Simulation summary

Crystal; Case; Theory; Remark; Result
OH-terminated amorphous Ta2O5 (4.7 OH nm⁻²); reaction Ru(acac)3 → Ru(acac)2* + acac* (Ru(acac)3 = tris(acetylacetonato)ruthenium), 1.27 nm² cell; HSE06-D3(BJ)//r2SCAN+rVV10; "not checked against measurements; one patch of a glass that a learned potential made; other bonds change too; the slab has a lower form"; annealed-surface reaction energy, separated reactants to adsorbed products -0.29 eV
AlF2I(ads) → AlFI(ads) + F(ads) on IrAl(110) with mixed Al/Ir termination; -; optB88-vdW//rev-vdW-DF2; "this method puts whole depositions too far uphill; a pose with a barely broken bond is lower"; energy of reaction with all species adsorbed separately 0.93 eV
TiN(111) slab capped by a complete O plane in place of the next N plane, with one O–H bond per three capping O atoms; "surface Ti atom (bonded to 2 O and 3 N, and to O of the adsorbate; 1.1 Å below the adsorbate-free surface's top heavy atom; one of 3 alike) beside reacted OH (split into O (on Ti) and H2O (with OH from the slab, with no bond to the surface)), coverage 1.08 per nm²"; r2SCAN ΔSCF on r2SCAN+rVV10 geometries; "its lab check passed, but had no case like this; an idealized termination; its calibration, in a metal, may not carry over; other products may be lower"; Ti 2p3/2 binding energy (referenced to the Fermi level, calibrated to one measured line) 455.36 eV
AlN(0001) with 75% of the surface Al atoms bearing NH2 and 25% bearing NH3; trimethoxy(propyl)silane adsorbed, 1.00 nm² cell; ωB97M-V//r2SCAN+rVV10; "not checked against measurements; the polar slab has an unscreened field"; molecular adsorption energy (negative if bound) -0.91 eV
Al2O3/Si(001); "Si atom (bonded to 4 Si at 2.35 to 2.36 Å; 8.6 Å into the Si from the interface) in a stack"; HSE06 ΔSCF; "atoms' shifts narrowly missed their lab check; one small model of the interface; the frozen core made Si's shifts 12% too large in test molecules"; silicon 2p binding energy minus its average over the interior of the Si layer 0.01 eV
amorphous 1:1:4 indium-gallium-zinc oxide; "O atom (bonded to 2 In and 1 Zn; 3.16 Å from the defect) at interstitial H (charge -1; as H on metal; nearest metals Zn at 1.6 Å, Zn at 1.7 Å, Zn at 2.9 Å, Ga at 3.2 Å and In at 3.5 Å)"; DFT (r2SCAN); "such values missed their lab check; a learned potential made the glass; usually not the lowest form at this charge; includes a lasting rearrangement of the glass"; "C_Q(¹⁷O) 4.98 MHz; electric field gradient asymmetry parameter 0.28"
the reaction MeCpH* → (MeCp)* + H* on Sc/Si-terminated ScSi(010) (axes c < a < b); MeCpH: 1-methylcyclopentadiene; harmonic transition-state theory on rev-vdW-DF2; this method missed its lab check on barriers; "log10 k_f(200 °C) in s⁻¹ 11.6; log10 k_f(300 °C) in s⁻¹ 11.9; log10 k_f(400 °C) in s⁻¹ 12.0; log10 of the reverse rate coefficient in s⁻¹ per surface site at 300 °C, for unit coverages of the reacting species 1.7; log10 of the fraction of gas-phase collisions with the surface that lead to reaction at 300 °C 0.0"
[AsO4]³⁻(aq); tetrahedral, singlet; B3LYP-D4/C-PCM with 12 explicit outer waters; -; "mean bond length ⟨As–O_oxo⟩ 1.710 angstrom; average number of solute–outer water hydrogen bonds with the solute as donor 0.0; avg. no. of H-bonds accepted from outer H₂O 10.7"
Mo(110)-(2×1)-O (θ = 1/2, 3-fold hollow sites); "C atom (bonded to 3 H and N; C-N 1.48 Å; one of 5 alike) of intact adsorbed HfCp(NMe2)3, coverage 0.89 per nm²"; r2SCAN+rVV10; at best metastable, as a reacted form is lower; "bonded C–H distance 1.09 angstrom; vertical position with respect to the top non-H surface atom prior to adsorption 1.8 angstrom"
cerium-alloyed rutile TiO2 containing 4 Ce in place of Ti per 8 formula units; one quasi-random cell, stress-free, space group P1, the ideal rutile cell's axes a ≤ b, single domain at 0 K and fixed strain; DFT (PBEsol); "the same calculation in r2SCAN+rVV10 missed its lab check; the rutile cell is partly reconstructed; the cell is polar, so this may be a frozen ferroelectric's response; undoped rutile TiO2 comes out much too soft"; "dielectric constant along c between fields of ±1 MV/cm 40.5; P(1 MV/cm) − P(0) along c in the stiffer sense 3.46 μC/cm²; stored energy per unit volume at 1 MV/cm applied along c in the stiffer sense 1.72 J/cm³; P_ind (1 MV/cm, c axis, softer polarity) 3.54 μC/cm²; stored energy density at 1 MV/cm along c (softer field polarity) 1.77 J/cm³"
amorphous InGaZnO4 of low density (5.24 g/cm³); "H atom (neighbours Ga at 1.59 Å (which has 3 O), Zn at 1.98 Å (3 O); nearest O at 2.82 and 2.84 Å) at an O vacancy holding one H (charge +1; as H on metal; the missing O was bonded to 2 Ga and 1 Zn; nearest metals Ga at 1.8 Å, Zn at 2.0 Å, Ga at 2.7 Å, Zn at 3.1 Å and Zn at 3.6 Å)"; HSE06 on r2SCAN geometries; "such values missed their lab check, which had only other elements; a learned potential made the glass"; "²H quadrupolar coupling constant (C_Q) 0.072 MHz; electric field gradient asymmetry parameter 0.19"
HCl on beta-Si3N4 (0001) having 6.0 NH2/nm² plus 6.0 NH/nm²; coverage 0.67 per nm², reacted: split into Cl (unbound) and H (on N), 1 Cl-H bond opened; ωB97M-V//r2SCAN+rVV10; "not checked against measurements; other products may be lower"; E_ads for reactive adsorption from the gas phase (negative if exothermic) -0.97 eV